Calculated properties

Q: What does r2SCAN meta-GGA give for Mg2ZnSSe2 (space group I-4m2)?
A: The orientationally averaged effective hole mass (harmonic average) is 0.531 mₑ.

Task: estimate the PBE+D3 result for ordered Mg0.375Zn0.625S0.5Se0.5 (space group Pm) (+1.5% uniaxial strain parallel to [010]).
Answer: orientationally averaged effective hole mass (harmonic average) 0.421 mₑ

Task: estimate the DFT (PBE) result for ordered Ba0.5Sr0.5Hf0.5Zr0.5O3 (space group F-43m) (cell parameters taken from BaSrHfTiO6) (remark: doubtful).
Answer: orientationally averaged effective hole mass (harmonic average) 1.248 mₑ

Q: What does DFT (PBEsol) give for F6RbSb (space group R-3) ((10-10) biaxial strain, ε = -2.4%) (remark: doubtful)?
A: The orientationally averaged effective hole mass (harmonic average) is 8.890 mₑ.